Calculated properties

Compound  Case  Theory  Remark  Result
AlN(10-10) fully covered with Al-OH and N-H groups (one OH per top Al, one H per top N)  Cl atom (bonded to Si; accepting an H bond from N; one of 2 alike) of intact adsorbed SiH2Cl2, coverage = 1.08/nm2  HSE06 ΔSCF on r2SCAN+rVV10 geometries  not checked against measurements; the surface is metastable, as it has a lower form  core-level Cl 2p3/2 binding-energy shift (relative to Cl bonded to Si in gaseous SiH2Cl2) -3.31 eV
(111) surface of iridium with 25% of its fcc hollows occupied by oxygen in a 2×2 superstructure  Cl atom (in Cl3OW; bonded to W, and to Ir of the surface; one of 3 alike) of reacted WOCl4 (split into Cl3OW (on Ir and O) and Cl (on Ir)), coverage = 0.98/nm2  PBEsol ΔSCF on r2SCAN+rVV10 geometries  not checked against measurements; other products may be lower  core-level Cl 2p3/2 binding-energy shift (relative to Cl bonded to W in gaseous WOCl4, after adding the adsorbate-free surface's work function) -1.49 eV
clean monoclinic HfO₂(-111) surface  Cl atom (in Cl3Si; bonded to Si; one of 2 alike) of the adsorbed product of the step SiCl4 → SiCl3* + Cl*, coverage = 0.76/nm2  r2SCAN ΔSCF on r2SCAN+rVV10 geometries  not checked against measurements; the product may have lower forms  core-level Cl 2p3/2 binding-energy shift (relative to Cl bonded to Si in gaseous SiCl4) -1.08 eV; initial-state part of the Cl 2p3/2 shift (relative to Cl bonded to Si in gaseous SiCl4) -0.09 eV; final-state (screening) part of the Cl 2p3/2 shift (relative to Cl bonded to Si in gaseous SiCl4) -0.99 eV
pristine TiN (100) facet  Cl atom (bonded to W) of intact adsorbed WOCl4, coverage = 0.86/nm2  r2SCAN ΔSCF on r2SCAN+rVV10 geometries  not checked against measurements; a charge-transfer final state, so the main line may lie higher  core-level Cl 2p3/2 binding-energy shift (relative to Cl bonded to W in gaseous WOCl4, after adding the adsorbate-free surface's work function) -5.42 eV; final-state (screening) part of the Cl 2p3/2 shift (relative to Cl bonded to W in gaseous WOCl4, after adding the adsorbate-free surface's work function) -1.87 eV
α-cristobalite SiO2(101) with 4.9 single silanols per nm²  Cl atom (in C2H6ClO3Si; bonded to Si) of the adsorbed product of the step O-SiMe2Cl* + O3 → O-SiMeCl(OOOMe)* (earlier: SiMe2Cl2 binds at O-H and loses Cl as HCl), coverage 0.61 per nm²  r2SCAN ΔSCF on r2SCAN+rVV10 geometries  not checked against measurements; the product may have lower forms  core-level Cl 2p3/2 binding-energy shift (relative to Cl bonded to Si in gaseous SiMe2Cl2) -0.24 eV; initial-state part of the Cl 2p3/2 shift (relative to Cl bonded to Si in gaseous SiMe2Cl2) 0.40 eV; final-state (screening) part of the Cl 2p3/2 shift (relative to Cl bonded to Si in gaseous SiMe2Cl2) -0.64 eV
bare anatase TiO2(101)  Cl atom (bonded to Si, and to Ti of the surface; one of 2 alike) of intact adsorbed SiHCl3, coverage 0.86 per nm²  PBEsol ΔSCF on r2SCAN+rVV10 geometries  not checked against measurements; at best metastable, as a reacted form is lower  core-level Cl 2p3/2 binding-energy shift (relative to Cl bonded to Si in gaseous SiHCl3) -0.69 eV
amorphous Al2O3 with 7.2 OH per nm²  Cl atom (in Cl3Ti; bonded to Ti; one of 3 alike) of the adsorbed product of the step O-H* + TiCl4 → O-TiCl3* + HCl, coverage 0.90 per nm²  HSE06 ΔSCF on r2SCAN+rVV10 geometries  not checked against measurements; one small patch, and a learned potential made the glass; the surface is metastable, as it has a lower form; the product may have lower forms  core-level Cl 2p3/2 binding-energy shift (relative to Cl bonded to Ti in gaseous TiCl4) -1.85 eV
H-terminated Si(100)-(2×1) (one H per dimer atom)  Cl atom (bonded to Ta; Cl-Ta 2.32 Å; one of 4 alike) of intact adsorbed TaCl5, coverage = 0.85/nm2  PBEsol ΔSCF on r2SCAN+rVV10 geometries  not checked against measurements  core-level Cl 2p3/2 binding-energy shift (relative to Cl bonded to Ta in gaseous TaCl5, a mean over 5 such atoms) -2.16 eV